Calculated properties

| crystal | space group | system | method | remark | result |
|---|---|---|---|---|---|
| diamond cubic Si | Fd-3m, no. 227 | Au-Ga pair (Au_Si–Ga_Si), spin state with total moment 1 μB for defect charge +1 and 2 μB for defect charge 0 | HISS | the spin is unsure; such values missed their lab check | reorganisation energy λ for q = +1, starting at the q = 0 equilibrium geometry 0.10 eV; Huang–Rhys factor in charge state +1, starting from the geometry of charge state 0 6.4; effective phonon energy at charge +1, +1/0 configuration coordinate 16 meV; reorganisation energy λ for q = 0, starting at the q = +1 equilibrium geometry 0.11 eV; Huang–Rhys factor in charge state 0, starting from the geometry of charge state +1 6.8; effective phonon energy at charge 0, +1/0 configuration coordinate 17 meV |
| monoclinic HfO2 | P21/c | Lu on Hf's site next to a vacancy of O, on the O site with 3 Hf neighbours at a mean 2.08 Å, net spin 1 μB at charge 0 and 0 μB at charge -1 | HISS | such values missed their lab check | reorganisation energy λ for q = 0, starting at the q = -1 equilibrium geometry 1.05 eV; Huang–Rhys factor in charge state 0, starting from the geometry of charge state -1 32; effective phonon energy at charge 0, 0/-1 configuration coordinate 26 meV; reorganisation energy λ for q = -1, starting at the q = 0 equilibrium geometry 0.99 eV; Huang–Rhys factor in charge state -1, starting from the geometry of charge state 0 31; effective phonon energy at charge -1, 0/-1 configuration coordinate 26 meV |